Simulation summary

According to PET-OMAD-S (machine-learned potential), Ca<sub>4</sub>AsTe<sub>2</sub>Cl in I4/mmm has a V/N of 29 Å^3/atom.